Calculated properties

crystal  system  functional  remark  Φ_bare [eV]
bare Cu(100)  ordered monolayer of the thiol C8H18S (R-SH → RS* + ½ H2, R = octyl), 5.26 molecules per nm², 2 per cell  optB88-vdW on rev-vdW-DF2 geometries  not checked against measurements; noisy by about 0.05 eV  4.84
clean Mo(110)  ordered monolayer of the thiol C12H23F3S (R-SH → RS* + ½ H2, R = 12,12,12-trifluorododecyl), molecular coverage 4.09 nm⁻², 2 per periodic cell  optB88-vdW on rev-vdW-DF2 geometries  not checked against measurements; noisy by about 0.05 eV  4.85
clean Au(111)  ordered monolayer of the thiol C8H18S (R-SH → RS* + ½ H2, R = octyl), molecular coverage 5.49 nm⁻², 2 per periodic cell  rev-vdW-DF2  not checked against measurements; without the herringbone reconstruction  5.48